First-principles data

1. clean (111) surface of iridium, surface Ir atom (bonded to 9 Ir, and to C of the adsorbate; 0.1 Å above the adsorbate-free surface's top heavy atom) beside the adsorbed product of the step AlMe2(OiPr) → AlMe(OiPr)* + Me*, coverage = 0.98/nm2: PBEsol ΔSCF on r2SCAN+rVV10 geometries (remark: its lab check passed, but had no case like this; the product may have lower forms) core-level Ir 4f7/2 binding energy (from the Fermi level, calibrated to one measured line) 60.50 eV, core-level Ir 4f7/2 binding-energy shift (relative to the substrate's own line) -0.31 eV